α-cristobalite SiO$_{2}$(101) slab terminated with OCH$_{3}$ at 4.9 groups/nm², butanethiol adsorbed, slab cell with a surface area of 1.63 nm² by ωB97M-V//r²SCAN+rVV10 (remark: not checked against measurements) → energy of molecular adsorption, with negative values meaning bound -0.55 eV